{"formula": "α-hexacelsian (Al2BaSi2O8)", "xc": "r2SCAN meta-GGA", "hole mass (in the ab plane) [m_e]": 23, "hole mass (along c) [m_e]": 3.5}